PBEsol (partly with r2SCAN force constants) + T-matrix and Boltzmann transport predicts that Cu at an interstitial site (Cu<sub>i</sub>) in zinc blende BN (charge state -1, free-carrier scattering neglected, defect concentration 1 × 10²⁰ cm⁻³, T = 300 K, RTA) (remark: the same calculation in r2SCAN missed its lab check on dopants that give free carriers; the defect's scattering is probably a little low; from a small supercell, whose images affect the defect strongly) has a phonon frequency (below which 50% of the heat is carried) of 9.6 THz and a phonon mean free path (below which 50% of the heat is carried) of 80 nm.

HSE06 (partly with r2SCAN force constants) + T-matrix and Boltzmann transport gives Se on O's site in ZnInGaO4 [R3m] (ordered model, (1 Ga + 3 Zn)-coordinated O site, neutral, 1e20 defects/cm³, 300 K, relaxation-time approximation) (remark: the same calculation in r2SCAN missed its lab check; the real, disordered material conducts heat much less well) a phonon frequency (below which 50% of the heat is carried) of 1.4 THz and a phonon mean free path (below which 50% of the heat is carried) of 230 nm.

r2SCAN + T-matrix and Boltzmann transport predicts that a Pd atom occupying a Si lattice site (Pd<sub>Si</sub>) in 4H-SiC [P6<sub>3</sub>mc] (4H phase, Si h site, -1 charge state with 3 unpaired electrons, 1×10²⁰ defects per cm³, without scattering by free carriers, at 300 K in the relaxation time approximation) (remark: this method missed its lab check on dopants that give free carriers; the defect's scattering is probably a little low; leaves out scattering by the defect's spin or reorientation) has a phonon frequency (below which 50% of the heat is carried) of 2.6 THz and a phonon mean free path (below which 50% of the heat is carried) of 1000 nm.

PBEsol (partly with r2SCAN force constants) + T-matrix and Boltzmann transport predicts that interstitial Al in wurtzite GaN [P63mc] (charge +3, no free-carrier scattering, 1e20 defects/cm³, 300 K, relaxation-time approximation) (remark: the same calculation in r2SCAN missed its lab check on dopants that give free carriers; the defect's scattering is probably a little low) has a phonon frequency (below which 50% of the heat is carried) of 1.5 THz and a phonon mean free path (below which 50% of the heat is carried) of 1100 nm.

PBEsol (partly with r2SCAN force constants) + T-matrix and Boltzmann transport gives a N atom occupying an O lattice site (N<sub>O</sub>) in bromellite (BeO) (charge state -1, free-carrier scattering neglected, defect concentration 1 × 10²⁰ cm⁻³, T = 300 K, RTA) (remark: the same calculation in r2SCAN missed its lab check on dopants that give free carriers; the defect's scattering is probably a little low; the change in the bonds probably reaches beyond the atoms calculated) a phonon frequency (below which 50% of the heat is carried) of 9.4 THz and a phonon mean free path (below which 50% of the heat is carried) of 83 nm.

PBEsol (partly with r2SCAN force constants) + T-matrix and Boltzmann transport predicts that a P atom occupying an Al lattice site (P<sub>Al</sub>) in wurtzite AlN [P6<sub>3</sub>mc] (neutral defects, 1 × 10²⁰ cm⁻³, 300 K, RTA) (remark: the same calculation in r2SCAN missed its lab check) has a phonon frequency (below which 50% of the heat is carried) of 4.9 THz and a phonon mean free path (below which 50% of the heat is carried) of 120 nm.

HSE06 (partly with r2SCAN force constants) + T-matrix and Boltzmann transport predicts that a Si atom occupying a Zn lattice site (Si<sub>Zn</sub>) in wurtzite ZnO (charge state +2, free-carrier scattering neglected, defect concentration 1 × 10²⁰ cm⁻³, T = 300 K, RTA) (remark: the same calculation in r2SCAN missed its lab check on dopants that give free carriers; the defect's scattering is probably a little low) has a phonon frequency (below which 50% of the heat is carried) of 1.7 THz and a phonon mean free path (below which 50% of the heat is carried) of 200 nm.

PBEsol (partly with r2SCAN force constants) + T-matrix and Boltzmann transport gives a Be atom occupying an Al lattice site (Be<sub>Al</sub>) in zinc blende AlP [F-43m] (charge state -1, free-carrier scattering neglected, defect concentration 1 × 10²⁰ cm⁻³, T = 300 K, RTA) (remark: the same calculation in r2SCAN missed its lab check on dopants that give free carriers; the defect's scattering is probably a little low) a phonon frequency (below which 50% of the heat is carried) of 2.3 THz and a phonon mean free path (below which 50% of the heat is carried) of 380 nm.

PBEsol (partly with r2SCAN force constants) + T-matrix and Boltzmann transport gives Tl at a substitutional site (Tl<sub>Si</sub>) in diamond cubic Si (charge state -1, free-carrier scattering neglected, defect concentration 1 × 10²⁰ cm⁻³, T = 300 K, RTA) (remark: the same calculation in r2SCAN missed its lab check on dopants that give free carriers) a phonon frequency (below which 50% of the heat is carried) of 3.2 THz and a phonon mean free path (below which 50% of the heat is carried) of 95 nm.

HSE06 (partly with r2SCAN force constants) + T-matrix and Boltzmann transport predicts that Mg on Al's site in alpha-Al2O3 [R-3c] (charge -1, no free-carrier scattering, 1e20 defects/cm³, 300 K, relaxation-time approximation) (remark: the same calculation in r2SCAN missed its lab check on dopants that give free carriers; the defect's scattering is probably a little low) has a phonon frequency (below which 50% of the heat is carried) of 4.8 THz and a phonon mean free path (below which 50% of the heat is carried) of 52 nm.

PBEsol (partly with r2SCAN force constants) + T-matrix and Boltzmann transport predicts that I at a substitutional site (I<sub>C</sub>) in diamond (C) (charge state +1, free-carrier scattering neglected, defect concentration 1 × 10²⁰ cm⁻³, T = 300 K, RTA) (remark: the same calculation in r2SCAN missed its lab check on dopants that give free carriers; from a small supercell, whose images affect the defect strongly; the force constants are rough) has a phonon frequency (below which 50% of the heat is carried) of 12 THz and a phonon mean free path (below which 50% of the heat is carried) of 98 nm.

PBEsol (partly with r2SCAN force constants) + T-matrix and Boltzmann transport predicts that a Sb atom occupying an In lattice site (Sb<sub>In</sub>) in zinc blende InAs [F-43m] (charge state +2, free-carrier scattering neglected, defect concentration 1 × 10²⁰ cm⁻³, T = 300 K, RTA) (remark: the same calculation in r2SCAN missed its lab check on dopants that give free carriers; the defect's scattering is probably a little low; the host's gap nearly or wholly closes in this functional) has a phonon frequency (below which 50% of the heat is carried) of 0.94 THz and a phonon mean free path (below which 50% of the heat is carried) of 350 nm.

HSE06 (partly with r2SCAN force constants) + T-matrix and Boltzmann transport predicts that a H atom occupying an As lattice site (H<sub>As</sub>) in zinc blende GaAs (neutral, off-site H, vacancy–interstitial-like, defect concentration 1×10²⁰ cm⁻³, 300 K, RTA) (remark: the same calculation in r2SCAN missed its lab check; from a small supercell, whose images affect the defect strongly; rough, as an atom is too loosely held to be harmonic) has a phonon frequency (below which 50% of the heat is carried) of 1.7 THz and a phonon mean free path (below which 50% of the heat is carried) of 31 nm.

PBEsol (partly with r2SCAN force constants) + T-matrix and Boltzmann transport gives a Ti atom occupying a Ga lattice site (Ti<sub>Ga</sub>) in monoclinic Ga<sub>2</sub>O<sub>3</sub> (Ga_oct site, q = +1, 1×10²⁰ defects cm⁻³, T = 300 K, RTA without phonon-electron scattering) (remark: the same calculation in r2SCAN missed its lab check on dopants that give free carriers; the defect's scattering is probably a little low; the change in the bonds probably reaches beyond the atoms calculated) a phonon frequency (below which 50% of the heat is carried) of 2.2 THz and a phonon mean free path (below which 50% of the heat is carried) of 76 nm.

HSE06 (partly with r2SCAN force constants) + T-matrix and Boltzmann transport gives C on Si's site in zinc-blende GeSi [F-43m] (ordered model, neutral, 1e20 defects/cm³, 300 K, relaxation-time approximation) (remark: the same calculation in r2SCAN missed its lab check; the real, disordered material conducts heat much less well) a phonon frequency (below which 50% of the heat is carried) of 1.8 THz and a phonon mean free path (below which 50% of the heat is carried) of 1100 nm.

PBEsol (partly with r2SCAN force constants) + T-matrix and Boltzmann transport gives Fe at an interstitial site (Fe<sub>i</sub>) in bixbyite In<sub>2</sub>O<sub>3</sub> [Ia-3] (charge state +3, 5 unpaired electrons, free-carrier scattering neglected, defect concentration 1 × 10²⁰ cm⁻³, T = 300 K, RTA) (remark: the same calculation in r2SCAN missed its lab check on dopants that give free carriers; the defect's scattering is probably a little low; leaves out scattering by the defect's spin or reorientation; rough, as an atom is too loosely held to be harmonic) a phonon frequency (below which 50% of the heat is carried) of 1.7 THz and a phonon mean free path (below which 50% of the heat is carried) of 39 nm.

PBEsol (partly with r2SCAN force constants) + T-matrix and Boltzmann transport predicts that Se on O's site in MgO [Fm-3m] (neutral, 1e20 defects/cm³, 300 K, relaxation-time approximation) (remark: the same calculation in r2SCAN missed its lab check) has a phonon frequency (below which 50% of the heat is carried) of 5.6 THz and a phonon mean free path (below which 50% of the heat is carried) of 29 nm.

HSE06 (partly with r2SCAN force constants) + T-matrix and Boltzmann transport predicts that vanadium at a substitutional site in α-Ge (charge state -1, 2 unpaired electrons, free-carrier scattering neglected, defect concentration 1 × 10²⁰ cm⁻³, T = 300 K, RTA) (remark: the same calculation in r2SCAN missed its lab check on dopants that give free carriers; leaves out scattering by the defect's spin or reorientation; from a small supercell, whose images affect the defect strongly) has a phonon frequency (below which 50% of the heat is carried) of 1.1 THz and a phonon mean free path (below which 50% of the heat is carried) of 620 nm.

HSE06 (partly with r2SCAN force constants) + T-matrix and Boltzmann transport predicts that In on B's site in zinc-blende BP [F-43m] (neutral, 1e20 defects/cm³, 300 K, relaxation-time approximation) (remark: the same calculation in r2SCAN missed its lab check; from a small supercell, whose images affect the defect strongly) has a phonon frequency (below which 50% of the heat is carried) of 5.8 THz and a phonon mean free path (below which 50% of the heat is carried) of 100 nm.

PBEsol (partly with r2SCAN force constants) + T-matrix and Boltzmann transport gives a F atom occupying a Sb lattice site (F<sub>Sb</sub>) in zinc blende GaSb [F-43m] (neutral, off-site F, vacancy–interstitial-like, defect concentration 1×10²⁰ cm⁻³, 300 K, RTA) (remark: the same calculation in r2SCAN missed its lab check; from a small supercell, whose images affect the defect strongly; the host's gap nearly or wholly closes in this functional; sensitive to a small gap between the defect's levels) a phonon frequency (below which 50% of the heat is carried) of 0.75 THz and a phonon mean free path (below which 50% of the heat is carried) of 300 nm.